{"compound": "6-cation-layer free-standing (101̄0) slab of hexagonal wurtzite ZnO (P63mc)", "system": "2×1 cell, bare, doped with 1 Ca for Zn per 34 Å² cell, dopants in the outermost cation layer", "method": "r²SCAN+rVV10", "remark": "this method missed its lab check", "Ca dopant segregation energy referenced to the mid-film position, negative for favorable segregation [eV per Ca]": -0.499}